PBEsol run on Ni2Ti3Si4(001) (C2/m), 13.6-Å-thick slab finished: mean density of states in a window of roughly ±0.2 eV centred on EF = 0.605 states/eV per atom
r2SCAN run on RhRuZrMg(110) (F-43m), 6.7-Å-thick slab finished: mean density of states in a window of roughly ±0.2 eV centred on EF = 0.680 states/eV per atom
PBEsol run on scheelite-type ZnSrF4(001), 11.6-Å-thick slab finished: calculated lowest direct bandgap = 4.984 eV
HSE06 run on Fe4ZrCaSi4 (P4/mmm) (remark: doubtful) finished: highest spin moment of any atom = 1.300 Bohr magnetons
PBEsol run on NiPd3 (P4/mmm), neutral antisite Ni on the Pd sublattice (Ni_{Pd}) (next to 4 Ni and 8 Pd), calculated in a cell of 32 atoms finished: mean density of states in a window of roughly ±0.4 eV centred on EF = 1.461 states/eV per atom, spin polarisation near the Fermi level = -40.74 %, total spin moment per cell = 14.23 Bohr magnetons, highest spin moment of any atom = 0.908 Bohr magnetons
BLYP run on Sn2Mg(001) (C2/m), 8.6-Å-thick slab (remark: doubtful: it includes the strain energy of another functional's geometry) finished: surface energy per unit area = 0.1 J/m2
r2SCAN+SOC run on In2Ti6N(111) (Fm-3m), 9.5-Å-thick slab (remark: doubtful: it includes the strain energy of another functional's geometry) finished: surface energy per unit area = 1.8 J/m2
HSE12s run on SnY5S4(100) (I4/m), 13.3-Å-thick slab finished: calculated energy band gap = 0.0 eV
vdW-DF run on Ir4ZrMg3 (P4/mmm), neutral missing Zr atom (v_{Zr}), calculated in a cell of 32 atoms finished: mean density of states in a window of roughly ±0.4 eV centred on EF = 0.554 states/eV per atom
r2SCAN+rVV10 run on IrMnCaGe2(100) (I-4m2), 6.0-Å-thick slab finished: electron work function = 3.9 eV
r2SCAN+D3(BJ) run on Ta5BGe3 (P63/mcm), neutral Ta vacancy (8-fold site), 36-atom cell, from the pure elements finished: E_f = 0.9 eV
AM05 run on SnZr2La(001) (Cmcm), 8.8-Å-thick slab finished: mean density of states in a window of roughly ±0.2 eV centred on EF = 1.339 states/eV per atom